With PBEsol, we obtain for ordered Sn0.5Ge0.25Si0.25 in #8 a shortest interatomic contact of 2.539 angstrom.

Calculations on Ge3Si2C in #8 with PBEsol yield a shortest interatomic contact of 1.900 angstrom.

With PBE, we obtain for CdMg3O4 in Cm a shortest interatomic contact of 1.960 angstrom.

Calculations on HfPt2Se5Te in #8 with PBEsol yield a shortest interatomic contact of 2.501 angstrom.

Calculations on PdNi3 in #11 with PBEsol yield a shortest interatomic contact of 2.431 angstrom.

With PBEsol, we obtain for Ti2Mo3 in #12 a shortest interatomic contact of 2.654 angstrom.

Calculations on GeSiN2O in #4 with PBEsol yield a shortest interatomic contact of 1.644 angstrom.

With PBE, we obtain for MoReNi4 in #12 a shortest interatomic contact of 2.535 angstrom.

Calculations on Ni2Cu5 in C2/m with PBEsol yield a shortest interatomic contact of 2.471 angstrom.

With PBE, we obtain for CoNiGeSi in #11 a shortest interatomic contact of 2.254 angstrom.

With PBE, we obtain for W2Mo in #12 a shortest interatomic contact of 2.746 angstrom.

Calculations on NaCr2S4 in #10 with PBE yield a shortest interatomic contact of 2.378 angstrom.